Simulation summary

monoclinic CdLiI$_{3}$ (C2/m), +1.6% uniaxial strain along [100], other dimensions held | rev-vdW-DF2 | elastic strain energy 0.549 meV/atom | uniaxial stress σ (positive in tension) 0.296 GPa
cubic CuCo$_{4}$Ta (F-43m), +4.5% biaxial strain in the (001) plane | PET-OMat-S (machine-learned potential) | elastic strain energy 35.94 meV/atom | mean in-plane stress (negative in compression) 10.04 GPa